Calculated properties

When the gas-phase reaction BiMe2(SMe) → BiMe2 + SMe is calculated with PBE0-D3(BJ), the r(Bi-S), leaving ligand, reactant geometry is 2.518 Å, the Wiberg-Mayer bond order to the leaving group (total) is 0.93, the relaxed force constant of the cleaved bond, before cleavage is 159 N/m, the total Bader charge of the departing ligand in the reactant complex is -0.40 e and the vertical electronic dissociation energy (unrelaxed fragments) is 245 kJ mol⁻¹.